DFT results

According to r²SCAN + SOC, Ti2PbC in P63/mmc (r2SCAN structure) has a product of bulk resistivity and electron mean free path for current along a, with constant mean free path of 9.81 ×10⁻¹⁶ Ω m², a resistivity–mean free path product for transport along c, constant-λ approximation of 53.6 ×10⁻¹⁶ Ω m² and a ρ·λ (constant-MFP model, with ρ taken as 3/Tr σ) of 13.5 ×10⁻¹⁶ Ω m².